| Crystal | Space group | System | Theory | Remark | Result |
|---|---|---|---|---|---|
| clean Mo(110) | - | reaction MoO2(acac)2 → C10H13MoO6* + H* (by C-H scission; MoO2(acac)2 = bis(acetylacetonato)dioxomolybdenum) at a full inhibitor layer of acetic acid (bound by AcOH → C2H3O* + O* + ½ H2; 3.9 per nm²), less one molecule per cell,, 1.54 nm² cell, gas at 10 Pa | transition-state theory on rev-vdW-DF2//r2SCAN+rVV10 | not checked against measurements; with estimated vibrations | Arrhenius activation energy for reaction from the adsorbed state (250 °C) 1.08 eV; lg(k/s⁻¹) for the reaction starting from the adsorbed state, 250 °C 2.7; log10 of the reaction probability per surface collision at 250 °C 0.0 |
| ordered Hf$_{0.5}$Zr$_{0.5}$O$_{2}$ | Pc, no. 7 | O$_{\mathrm{i}}$, polar orthorhombic phase, Hf and Zr in alternate (001) planes, charge -1, spin 1/2, about C1 symmetry, nucleus: Zr with 8 O at 2.07 to 2.51 Å, 2.11 Å from the atom with the most spin | HSE06 | this charge is never the stable one; the isotropic part is numerically unsure by about 3 MHz; the isotropic part lacks core polarization | isotropic hyperfine parameter a for zirconium-91 15.0 MHz |
| amorphous In-Ga-Zn-O (In:Ga:Zn = 1:2:1) | - | Ga atom (neighbours O at 1.85, 1.85 and 1.86 Å; nearest metal Zn at 3.05 Å; 1.82 Å from the defect) with the most spin in its sphere at an O vacancy (charge +1; the missing O was bonded to 1 In, 2 Ga and 1 Zn; nearest metals Ga at 1.8 Å, Zn at 2.3 Å, Ga at 2.4 Å, In at 2.5 Å and Ga at 3.6 Å) | r2SCAN | a learned potential made the glass; this form is never the stable one in HSE06 | l = 0 component of the spin population in the atom's PAW augmentation sphere 0.106 electrons; p component of the local spin magnetization in the PAW sphere 0.108 electrons; d contribution to the atomic spin moment inside the PAW sphere 0.006 electrons |
| solution-phase binding step Cl⁻ + [IrCl4(H2O)2]⁻ ⇄ [IrCl5(H2O)]²⁻ + H2O (solvent: water) | - | - | ωB97M-V/SMD//B3LYP-D4 with no outer waters | this method missed its lab check; the method's mean absolute error on like measurements is 8.1 log units | base-10 logarithm of the binding constant K at 25 °C 3.8; ΔG°_rxn(25 °C) -21.4 kJ mol⁻¹ |
| the reaction CHCHC* → CHC* + CH* on Si-terminated tetragonal MoSi2(112) | - | - | harmonic transition-state theory on RPBE//rev-vdW-DF2 | a much lower path may exist | log10 of the rate constant of the forward reaction in s⁻¹ at 200 °C -14.2; log10 of the rate constant of the forward reaction in s⁻¹ at 300 °C -9.4; log10 of the rate constant of the forward reaction in s⁻¹ at 400 °C -6.1 |
| single Br-for-Co substitution 3.0 Å under the mixed Co–Si termination of CoSi(100) | - | - | r2SCAN+rVV10 on rescaled rev-vdW-DF2 geometries | the same calculation in rev-vdW-DF2 missed its lab check on pure metals; the slab may have a lower magnetic state; the clean slab may be magnetic; metastable, as a structure with a displaced host atom lies over 1 eV lower | substitution energy with Br referenced to HBr(g) − ½ H$_{2}$(g) and Co to ferromagnetic bulk Co 6.61 eV |
| clean Ru(0001) | - | reaction Ru(dmbd)(CO)3 → Ru(dmbd)(CO)2* + CO* (Ru(dmbd)(CO)3 = tricarbonyl(2,3-dimethylbutadiene)ruthenium) at a full inhibitor layer of butanal (bound by butanal → C4H7O* + ½ H2; 3.8 per nm²), less one molecule per cell,, 1.57 nm² cell | r2SCAN+rVV10 | not checked against measurements; a higher saddle may lie on the way; an unconfirmed saddle; the inhibitors move aside, over an unknown barrier | apparent barrier (transition state vs. separated reactants) -3.02 eV |
| amorphous SiO$_{2}$ bearing 4.1 silicon-bound CH$_{3}$ groups per square nanometer | - | Zr atom (in a molecule with no bond to the surface; bonded to 4 N) of intact adsorbed Zr(NEtMe)4, coverage 0.69 per nm² | r2SCAN+rVV10 | one small patch, and a learned potential made the glass | Zr-N bond length (min) 2.05 angstrom; distance from Zr to its farthest bonded N neighbor 2.08 angstrom; z coordinate relative to the highest non-hydrogen atom of the slab without adsorbate 2.1 angstrom |
| Si2N2O | Cmc21 | F on O's site next to O on N's site, in its lowest form at each charge | r2SCAN | not checked against measurements | lowest principal elastic dipole moment at charge 0 (positive sign: defect expands the lattice) -11.4 eV; middle principal value of the elastic dipole tensor P$_{ij}$ at q = 0 (positive = expands the crystal) -5.3 eV; elastic dipole tensor, max. principal value (q = 0, > 0 for expansion) 7.0 eV |
| amorphous In-Zn-O with In:Zn = 1:1 | - | O atom (neighbours Zn at 1.95 Å (which has 3 O), In at 2.06 Å (4 O), In at 2.12 Å (5 O); 2.58 Å from the defect) at interstitial H (charge -1; as H on metal; nearest metals Zn at 1.6 Å, In at 2.1 Å, In at 2.3 Å, Zn at 2.6 Å and Zn at 3.1 Å) | r2SCAN ΔSCF | not checked against measurements; a learned potential made the glass; usually not the lowest form at this charge; includes a lasting rearrangement of the glass; without the cell's charged background, about 0.2 eV higher per unit of positive charge | ΔBE(O 1s) relative to the O mean in the defect-free film -0.34 eV |
| scandium trialuminide (Al$_{3}$Sc) | Pm$\bar{3}$m, no. 221 | diffusion of interstitial S, under 1 bar each of H2S and H2, as if the solution stayed dilute and no compound formed | r2SCAN + harmonic transition-state theory | not checked against measurements | log₁₀[Φ/(atoms m⁻¹ s⁻¹)] at 100 °C -22.6; log₁₀[Φ/(atoms m⁻¹ s⁻¹)] at 400 °C -3.7; log₁₀[Φ/(atoms m⁻¹ s⁻¹)] at 800 °C 5.3 |
| complex formed between Al(CH$_{3}$)$_{3}$ and SiF(OSiH$_{3}$)$_{3}$ in the gas phase before they react to yield Al(CH$_{3}$)$_{2}$F and Si(CH$_{3}$)(OSiH$_{3}$)$_{3}$ | - | singlet; second reactant: a molecular model of a fluoride; surface modeled: silica | ωB97X-D3(BJ) | - | interatomic distance R(Al-C) for the bond cleaved during the reaction 1.97 angstrom; Mayer bond order of the reaction's scissile Al–C bond 1.03; interatomic distance R(Si-F) for the bond cleaved during the reaction 1.58 angstrom; Mayer bond order of the reaction's scissile Si–F bond 1.23; d(Al–F) for the bond formed by the reaction 3.58 angstrom; Mayer bond index of the Al-F bond that the reaction creates 0.00 |